formula  symmetry  theory  incompressibility [GPa]  lab value
ScAg2In  Fm-3m  PET-OMat-S (machine-learned potential)  81  -
Mn  Im-3m  DFT-PBEsol  255  Mn (I-43m): bulk modulus = 124 GPa (compressibility)